Simulation summary

polycrystalline fluorite CoSi2 interconnect line with a 0.5 nm nonconducting liner, trench twice as deep as wide, 295 K, diffuse walls, grains as long as the conductor is wide by PBEsol + a Boltzmann-Landauer line model (remark: not checked against measurements; some of the line model's inputs missed their lab checks; the grain boundaries' resistance may not be converged; a grain boundary is taken without spin, though a magnetic state lies lower; the grain boundaries' resistance may depend on the cell) => resistance per length, 8 nm wide trench 4600 Ω/μm, resistance per length, 10 nm wide trench 2330 Ω/μm, resistance per length, 15 nm wide trench 711 Ω/μm, resistance per length, 20 nm wide trench 319 Ω/μm, resistance per length, 50 nm wide trench 30.1 Ω/μm
Ir (space group Fm-3m), freestanding 3-nm-thick (110)-oriented thin film, 22 atomic layers, 300 K, current along [1-10] by RPBE on rescaled r2SCAN geometries (remark: not checked against measurements) => ballistic conductance per width G/W at -0.2 eV relative to the Fermi level 56.9 G₀/nm, ballistic conductance per width G/W at -0.1 eV relative to the Fermi level 57.7 G₀/nm, ballistic conductance per width G/W at +0.1 eV relative to the Fermi level 61.1 G₀/nm, ballistic conductance per width G/W at +0.2 eV relative to the Fermi level 62.4 G₀/nm
amorphous SiO2 surface with an OH density of 4.1 nm⁻², reaction O-H* + ZrCp(NMe2)3 → O-Zr(NMe2)3* + CpH (ZrCp(NMe2)3 = (cyclopentadienyl)tris(dimethylamido)zirconium), 1.45 nm² cell by ωB97M-V//r2SCAN+rVV10 (remark: not checked against measurements; includes a surface proton's move; one patch of a glass that a learned potential made; the slab has a lower form) => energy of the adsorbed products relative to the separated reactants -1.19 eV, ΔE_rxn (separated reactants → separated products) -0.72 eV, by-product desorption energy 0.47 eV
bare a-InGaZnO4, C atom (bonded to O and Co; C-O 1.16 Å, C-Co 1.72 Å) of intact adsorbed dicobalt hexacarbonyl tert-butylacetylene, coverage 0.86 per nm² by HSE06 ΔSCF on r2SCAN+rVV10 geometries (remark: not checked against measurements; one small patch, and a learned potential made the glass; less sure, as electrons probably drifted into a level that the hole pulls down) => core-level C 1s binding-energy shift (relative to C bonded to O and Co in gaseous CCTBA) -0.02 eV
gallium nitride GaN, gallium vacancies, charge -3 by DFT-r2SCAN (remark: a lower structure may have been missed; this charge state may not be the stable one) => distance of the 3 nearest-neighbour N atoms from the vacant lattice site 2.11 angstrom, d(vac–N) for the 4th nearest N atom 2.17 angstrom
α-AlF3(01-12) with one extra AlF3 formula unit, added Al atom (originally bonded to 5 F) carrying 1 NMe2 (the surface has 1 F fewer), 1.92 nm² cell by r2SCAN+rVV10 => Bader atomic charge of Al 2.61 e, sum of the Bader charges of the ligands -0.76 e, outward displacement of the Al atom 0.00 angstrom, smallest bond length linking the aluminum atom to the surface 1.84 angstrom, remaining surface coordination of the Al atom, ligands excluded 3
RuO4 on clean InP(110), coverage 0.68 per nm², reacted: split into RuO3 (on In and P) and O (on In and P), 1 Ru-O bond opened by RPBE-D3//r2SCAN+rVV10 (remark: the same calculation in r2SCAN+rVV10 missed its lab check; other products may be lower) => reactive chemisorption energy, gas-phase reference (negative = exothermic) -3.26 eV
amorphous In-Ga oxide (In:Ga = 1:1), In atom (bonded to 6 O; 3.92 Å from the defect) at interstitial H (charge -1; as H on metal; nearest metals In at 1.8 Å, Ga at 2.1 Å, In at 2.3 Å, Ga at 3.3 Å and In at 3.4 Å) by DFT-r2SCAN (remark: not checked against measurements; a learned potential made the glass; usually not the lowest form at this charge; without the cell's charged background, about 0.2 eV higher per unit of positive charge; with the core hole its sign may differ) => In 1s BE shift (initial state only) vs. mean In BE of the defect-free film -0.30 eV, initial-state contribution to the In 1s binding energy shift, referenced to the same atom with no defect present -0.02 eV
gaseous FeI(CO)3⁻, triplet, anion of: tricarbonyliodoiron by PBE0-D3(BJ)//ωB97X-D3(BJ) (remark: the singlet is spin-contaminated, so the true gap is probably about twice this; a ground state's spin is unsure) => ΔE_elec(singlet − triplet) 0.50 eV
Si27C18O45H54 supercell representing low-k OSG (SiCOH) with 2 terminal methyls per 3 Si, reaction Si-O + H2S → Si-SH + H-O of one molecule with one Si-O bond, at one 1.63 Å bond picked for a low transition state, with the attacked Si bonded to 4 O, and the leaving O to 2 Si at an angle of 126° to the bond, with the molecule beside it, before it reacts by r2SCAN+rVV10 (remark: the glass is a bond-switching model) => r(Si_attacked–O_leaving) 1.63 angstrom, Si–S_mol distance at the attacked Si 3.98 angstrom, interatomic distance between the reacting molecule's S and the migrating H 1.34 angstrom, leaving O–transferred H separation 2.37 angstrom
CHCCHCHCCH adsorbed on the Mo(111) surface by RPBE//rev-vdW-DF2 (remark: the same calculation in rev-vdW-DF2 missed its lab check on binding energies) => harmonic ΔG_ads at 200 °C, 10 Pa -3.78 eV, harmonic ΔG_ads at 300 °C, 10 Pa -3.44 eV, harmonic ΔG_ads at 400 °C, 10 Pa -3.11 eV
(101) surface of anatase TiO2, initially clean, following adsorption of 2.6 HF nm⁻², 1.16 nm² cell by r2SCAN+rVV10 => slab VBM vs. vacuum -7.78 eV, LUMO energy of the slab with respect to the vacuum level -5.03 eV
polar orthorhombic (Pca21) ZrO2 with Lu on 3.12% of the cation sites and Ta on 3.12% of the cation sites, stress-free, one quasi-random Zr30LuTaO64 cell, uniform polarization reversal with the polar and spacer layers swapping roles by r2SCAN+rVV10 (remark: the band's highest image may be no saddle; another path to the same state is lower) => transition-state cell volume normalized per cation site 36.88 Å^3, calculated E_gap (at the transition state) 4.73 eV
gas-phase electron-impact dissociative ionization NiH + e⁻ → Ni⁺ + H + 2e⁻ by r2SCAN-D4//ωB97X-D3(BJ) (remark: not checked against measurements; the double hybrid and the other functionals disagree) => minimum energy thermochemically required for the reaction at 0 K 11.08 eV
Σ3 (441)/(225) [1-10] asymmetric tilt grain boundary in rhodium, fcc phase by r2SCAN + Landauer transport (remark: this method missed its lab check) => resistance-area product 0.208 fΩ m², average probability that an electron coming from the (441) grain is reflected 31.9 %, average probability that an electron coming from the (225) grain is reflected 33.2 %, G/A (Landauer) 1.567 ×10¹⁵ S/m²
untwisted double-layer WSe2 with staggered AbA BcB stacking order, at +1% biaxial strain, sites lettered from the bottom, anions in capitals by HSE06 on r2SCAN+rVV10 geometries (remark: not checked against measurements) => K-point splitting of the top two valence bands 54 meV, ΔV (electrostatic potential averaged over atomic sites, top layer − bottom layer) -46.6 mV
gas-phase dissociative ionization e⁻ + GaH2(SMe) → GaH2 + SMe⁺ + 2 e⁻ by r2SCAN-D4//ωB97X-D3(BJ) (remark: not checked against measurements) => minimum energy thermochemically required for the reaction at 0 K 12.54 eV
clean Ru(0001), reaction SiMe3(NHSiMe3) → Si2C5H16N* + CH3* (SiMe3(NHSiMe3) = hexamethyldisilazane), 1.01 nm² cell by r2SCAN+rVV10 (remark: this method missed its lab check on barriers) => activation barrier relative to the adsorbed state 0.51 eV, apparent activation energy relative to the separated reactants -0.55 eV
gaseous Ir(NH2), name: amidoiridium by binary-encounter-Bethe (BEB) theory on Hartree-Fock orbitals with an ωB97M-V threshold (remark: not checked against measurements; its ionization threshold is unsure; Hartree-Fock's electronic state may differ from DFT's) => electron-impact ionization rate constant (Maxwellian EEDF, T_e = 2 eV) 5.4e-16 m³/s, electron-impact ionization rate constant (Maxwellian EEDF, T_e = 3 eV) 3.4e-15 m³/s, electron-impact ionization rate constant (Maxwellian EEDF, T_e = 5 eV) 1.8e-14 m³/s, electron-impact ionization rate constant (Maxwellian EEDF, T_e = 10 eV) 7.6e-14 m³/s
gas-phase reaction Zr(MeCp)(NMe2)3 → Zr(MeCp)H(NMe2)2 + MeN=CH2 by transition-state theory on ωB97M(2)//PBE0-D3(BJ) (remark: not checked against measurements; the saddle lies below the separated products) => log10 of the first-order rate coefficient at the high-pressure limit, in s⁻¹, at 200 °C -7.9, log10 of the first-order rate coefficient at the high-pressure limit, in s⁻¹, at 300 °C -4.3, log10 of the first-order rate coefficient at the high-pressure limit, in s⁻¹, at 400 °C -1.8
titanium nitride TiN (space group Fm-3m), Cl at a vacancy trap on the Ti sublattice, Cl next to 6 N and 4 Ti by DFT-r2SCAN => shortest chlorine-nitrogen distance 2.16 angstrom, shortest chlorine-titanium distance 2.44 angstrom, off-center displacement of Cl from the vacancy at the nearest ideal Ti site 0.53 angstrom
RhF6_ads + H_ads → RhF5_ads + HF_ads over MnP-type RhSi(011) with Si termination (cell axes b < a < c) by optB88-vdW//rev-vdW-DF2 (remark: this method puts whole depositions too far uphill) => energy of reaction with all species adsorbed separately -1.07 eV
gallium arsenide GaAs, boron–vacancy complex (B_Ga–V_As), charge +1, atom: Ga with 3 As at 2.50 to 2.62 Å and 1 Ga at 2.90 Å, 2.0 Å from the defect by DFT-r2SCAN (remark: the vacancy's electrons may be shared out unevenly) => ground-state partial charge on gallium from Bader analysis 0.45 e, change in Ga Bader charge relative to the perfect crystal -0.22 e
free pair of neutral helium and nitrogen atoms, lowest electronic state found, classical scattering by the repulsive part of the potential, N striking He at rest, by laboratory energy by scalar-relativistic r2SCAN (remark: not checked against measurements) => S_n(E = 450 eV) 88.8 eV Å², S_n(E = 1350 eV) 119 eV Å², S_n(E = 4499 eV) 118 eV Å², S_n(E = 13498 eV) 85.9 eV Å²
rutile TiO2 with 3 Ti replaced by Te in a supercell of 8 formula units, one quasi-random cell, stress-free, space group C2, the ideal rutile cell's axes a ≤ b by r2SCAN+rVV10 (remark: this method missed its lab check; the cell is polar, so this may be a frozen ferroelectric's response; undoped rutile TiO2 comes out much too soft) => soft-mode frequency (E ∥ a) 72 cm-1, b-axis soft-mode frequency 72 cm-1, wavenumber of the soft transverse optical phonon polarised along c 158 cm-1, proportion of the ionic dielectric response along a arising from the soft phonon 0.24, fraction of the b-axis ionic permittivity due to the soft mode 0.24, fraction of the c-axis ionic permittivity due to the soft mode 0.32
Ga3≡N• dangling bond near the Al2O3/GaN(0001) interface, 1.0 Å into the GaN from interface 2, the N face, (000-1), of GaN against Al2O3, total charge +1, reaction: among the atoms of N-H + H on an anion, a step that breaks N-H, O-H, Al-O, Al-O and Al-O and forms N-H, O-Al and O-H by DFT-r2SCAN (remark: one path at one site in one model; a more direct path may be much lower; more than one step, with one saddle converged; the reactants have a lower arrangement; only H's modes are counted; not checked against measurements) => ZPE(TS) − ZPE(initial state), H isotope -0.153 eV, ZPE correction to the forward barrier (D) -0.109 eV, ZPE correction to the reverse activation energy (H) -0.156 eV, ZPVE correction to the reverse reaction barrier with D -0.111 eV, zero-point energy of the products minus that of the reactants, with hydrogen 0.003 eV, ZPE correction to the reaction energy (D) 0.002 eV
a-In–Ga–Zn–O with cation ratio In:Ga:Zn = 2:2:1, O atom (neighbours Ga at 1.84 Å (which has 4 O), In at 2.17 Å (6 O), In at 2.22 Å (6 O)), defect-free, quenched sample 3 by HSE06 ΔSCF on r2SCAN geometries (remark: not checked against measurements; a learned potential made the glass) => O 1s XPS binding energy shift vs. the mean over O atoms in the defect-free film -0.19 eV
aqueous cleavage of the Si-H bond of SiH(SiH3)2-H (a cluster model of silicon) by F⁻ with NH4⁺, 3 further explicit waters, etchant at 1 mol/L, its parts already together, associative path by DLPNO-CCSD(T)/CBS//B3LYP-D4 plus ωB97M-V/SMD solvation (remark: this method missed its lab check; the change with temperature is unreliable) => per-bond log10 TST rate (rate in s⁻¹) for 1 M preassociated etchant at T = 80 °C -4.4
bare W(110) surface relative to amorphous SiO2 with 4.1 OH nm⁻², initial uptake of tricarbonyl(trimethylenemethane)ruthenium after the inhibitor acetic acid (100 Pa; a full layer wherever it stays), precursor at 10 Pa by transition-state theory on r2SCAN+rVV10 (no better than guessing on published processes) (remark: this method missed its lab check on sticking probabilities; first steps on ideal surfaces, not a film's selectivity; one patch of a glass that a learned potential made; the reference surface relaxed to a lower form; the slab has a lower form; this approach missed its lab check on selectivity; uptake on SiO2 may be too high; uptake on W(110) is rough) => log10 of the uptake selectivity for W(110) over SiO2 (ratio of rates) at 150 °C -1.1, log10 of the uptake selectivity for W(110) over SiO2 (ratio of rates) at 250 °C -1.2
orthorhombic (oIII, Pca2_1) HfO2 with 6.25% of its oxygen sites left vacant without charge compensation, stress-free, Hf32O60 cell by DFT-r2SCAN (remark: not checked against measurements) => calculated E_gap (counting any defect levels) 0.95 eV
gallium oxide Ga2O3 (space group C2/m), β-gallia-type structure, axes b < c < a, β = 104°, in hydrostatic tension by HSE06 on r2SCAN geometries (remark: past the first instability in r2SCAN; on a coarse k-mesh that may miss the band edges) => bandgap at the r2SCAN peak stress 2.99 eV
reaction TiCpCl3(g) + 2 SiCl4(g) + 8 H2(g) → TiSi2(s) + 5/2 C2H4(g) + 11 HCl(g) by r2SCAN+rVV10//rev-vdW-DF2 (remark: this method missed its lab check, putting depositions too far uphill) => reaction energy from total electronic energies 9.58 eV, Gibbs free energy change at 200 °C for gaseous reactants and products each at 1 bar 7.55 eV, Gibbs free energy change at 300 °C for gaseous reactants and products each at 1 bar 7.06 eV, Gibbs free energy change at 400 °C for gaseous reactants and products each at 1 bar 6.59 eV